Calculated properties

Task: estimate the PET-MAD-S 1.6 (machine-learned potential) result for YSc4N5 (I4/m).
Answer: shear modulus (VRH average) 151.3 GPa, VRH-averaged elastic modulus E 354.3 GPa, stiffness matrix element C11 383.4 GPa, stiffness matrix element C12 77.86 GPa, stiffness matrix element C13 79.55 GPa and stiffness matrix element C33 375.1 GPa

Task: estimate the MACE-MPA-0 (machine-learned potential) result for CoIrNb2 (P4/mmm, No. 123).
Answer: shear modulus (VRH average) 68.38 GPa, VRH-averaged elastic modulus E 186.3 GPa, stiffness matrix element C11 340.9 GPa, stiffness matrix element C12 156.0 GPa, stiffness matrix element C13 174.1 GPa and stiffness matrix element C33 335.2 GPa